Task: estimate the r²SCAN result for Zn₂PtIrCo₂Ti₂ (P-4m2).
Answer: Ti 3d orbital occupancy per atom 3.0, occupied Ti 3d band center relative to the Fermi level -2.46 eV, Co 3d orbital occupancy per atom 7.9, occupied Co 3d band center relative to the Fermi level -1.96 eV, Ir 5d orbital occupancy per atom 8.2 and occupied Ir 5d band center relative to the Fermi level -3.18 eV

Task: estimate the r²SCAN result for Y₂Ni₂Rh₅Zn intermetallic (P4/mbm).
Answer: Y 4d orbital occupancy per atom 2.1, occupied Y 4d band center relative to the Fermi level -2.71 eV, Ni 3d orbital occupancy per atom 8.8, occupied Ni 3d band center relative to the Fermi level -2.01 eV, Rh 4d orbital occupancy per atom 8.4 and occupied Rh 4d band center relative to the Fermi level -2.38 eV

Q: What does r2SCAN+rVV10 give for C₁₀H₁₀O₆ (P-1)?
A: The C 2p orbital occupancy per atom is 2.5, the carbon 2p band centre (filled states only, valence band top at zero) is -5.67 eV, the H 1s orbital occupancy per atom is 0.6, the hydrogen 1s band centre (filled states only, valence band top at zero) is -6.42 eV, the O 2p orbital occupancy per atom is 4.5 and the oxygen 2p band centre (filled states only, valence band top at zero) is -5.00 eV.

Task: estimate the r²SCAN result for the bismuth vanadium oxide BiVO₄ (C2/c).
Answer: Bi 6s orbital occupancy per atom 1.8, bismuth 6s band centre (filled states only, valence band top at zero) -7.66 eV, Bi 6p orbital occupancy per atom 1.1, bismuth 6p band centre (filled states only, valence band top at zero) -3.60 eV, V 3d orbital occupancy per atom 3.0 and vanadium 3d band centre (filled states only, valence band top at zero) -2.84 eV

Q: What does r²SCAN give for Cr₂Rh₈Pt intermetallic (C2/m)?
A: The Cr 3d orbital occupancy per atom is 4.9, the occupied Cr 3d band center relative to the Fermi level is -2.20 eV, the Rh 4d orbital occupancy per atom is 8.2, the occupied Rh 4d band center relative to the Fermi level is -3.00 eV, the Pt 5d orbital occupancy per atom is 8.8 and the occupied Pt 5d band center relative to the Fermi level is -3.85 eV.

Q: What does r²SCAN give for LaPt₂Sn intermetallic (P6₃/mmc)?
A: The Sn 5s orbital occupancy per atom is 1.4, the occupied Sn 5s band center relative to the Fermi level is -8.17 eV, the Sn 5p orbital occupancy per atom is 2.8 and the occupied Sn 5p band center relative to the Fermi level is -3.56 eV.

Q: What does r²SCAN give for Zr₃TaV₈ intermetallic (R3m)?
A: The Zr 4d orbital occupancy per atom is 3.2, the occupied Zr 4d band center relative to the Fermi level is -1.24 eV, the Ta 5d orbital occupancy per atom is 4.0, the occupied Ta 5d band center relative to the Fermi level is -1.34 eV, the V 3d orbital occupancy per atom is 4.0 and the occupied V 3d band center relative to the Fermi level is -1.13 eV.

Task: estimate the r2SCAN+rVV10 result for Sr2N (P-3m1).
Answer: N 2p orbital occupancy per atom 4.8 and occupied N 2p band center relative to the Fermi level -1.80 eV

Task: estimate the r²SCAN result for Fe₂Co₂Ni₃ intermetallic (C2/m).
Answer: Fe 3d orbital occupancy per atom 6.6, occupied Fe 3d band center relative to the Fermi level -3.32 eV, Co 3d orbital occupancy per atom 7.7, occupied Co 3d band center relative to the Fermi level -2.88 eV, Ni 3d orbital occupancy per atom 8.8 and occupied Ni 3d band center relative to the Fermi level -2.26 eV

Task: estimate the r²SCAN result for Ca₃Ni₄In₂ intermetallic (C2/m).
Answer: Ni 3d orbital occupancy per atom 9.0, occupied Ni 3d band center relative to the Fermi level -1.51 eV, In 5s orbital occupancy per atom 1.5, occupied In 5s band center relative to the Fermi level -6.07 eV, In 5p orbital occupancy per atom 2.9 and occupied In 5p band center relative to the Fermi level -2.49 eV

Task: estimate the r2SCAN+rVV10 result for C8H8Br2F2 (P21/c).
Answer: F 2p orbital occupancy per atom 5.3 and fluorine 2p band centre (filled states only, valence band top at zero) -5.26 eV

Q: What does r²SCAN give for SrCa₂LaIn₄ intermetallic (R-3m)?
A: The In 5p orbital occupancy per atom is 2.5 and the occupied In 5p band center relative to the Fermi level is -1.50 eV.

Q: What does r²SCAN give for Sr3Ga2Ge4 (C2/m)?
A: The Ge 4p orbital occupancy per atom is 3.2 and the occupied Ge 4p band center relative to the Fermi level is -2.91 eV.

Q: What does r²SCAN give for Sc8PTe3Se3 (R-3m)?
A: The Sc 3d orbital occupancy per atom is 2.0, the occupied Sc 3d band center relative to the Fermi level is -2.58 eV, the P 3p orbital occupancy per atom is 4.0, the occupied P 3p band center relative to the Fermi level is -3.76 eV, the Te 5s orbital occupancy per atom is 1.7 and the occupied Te 5s band center relative to the Fermi level is -12.58 eV.

Task: estimate the r2SCAN+rVV10 result for the potassium mercury sulfide K₂HgS₂ (Pbcm).
Answer: K 3p orbital occupancy per atom 6.0, potassium 3p band centre (filled states only, valence band top at zero) -13.02 eV, Hg 5d orbital occupancy per atom 9.9, mercury 5d band centre (filled states only, valence band top at zero) -6.40 eV, S 3p orbital occupancy per atom 5.2 and sulfur 3p band centre (filled states only, valence band top at zero) -1.15 eV

Q: What does r²SCAN give for NiSbF (Pmmn)?
A: The Ni 3d orbital occupancy per atom is 8.8, the occupied Ni 3d band center relative to the Fermi level is -1.65 eV, the Sb 5s orbital occupancy per atom is 1.7, the occupied Sb 5s band center relative to the Fermi level is -9.44 eV, the Sb 5p orbital occupancy per atom is 2.9 and the occupied Sb 5p band center relative to the Fermi level is -3.84 eV.